1. Ge4 Po1 S1 Te2 (Fmm2, no. 42), +2.4% equibiaxial strain in (001): hybrid DFT (HSE06) lattice constant a 8.381 angstrom, unit-cell edge length b 12.11 angstrom, c-axis length 8.753 angstrom, mass density 5.884 g/cm3, mean distance to the closest neighbouring atom 2.668 angstrom, d_min(Po–first shell) 3.019 angstrom
2. Mg8Pd2Ag4SnSi (C2/m), at 6 GPa: DFT (r2SCAN) lattice constant a 15.23 angstrom, unit-cell edge length b 4.510 angstrom, c-axis length 7.878 angstrom, mass density 6.127 g/cm3, mean distance to the closest neighbouring atom 2.709 angstrom, d_min(Si–first shell) 2.737 angstrom